First-principles data

Crystal  Case  Functional  Remark  Smallest bond length d(Co–Si) [Å]  Length of the longest cobalt–silicon bond [Å]  Co–Ta(ads) bond length [Å]
bare CoSi2(111), ending in a Si-Co-Si trilayer  surface Co atom (bonded to 7 Si, and to Ta of the adsorbate; 0.4 Å below the adsorbate-free surface's top heavy atom) beside intact adsorbed TaF5, coverage 0.91 per nm²  r2SCAN+rVV10  partly dissociated, with a bond stretched by over 18%  2.26  2.47  2.48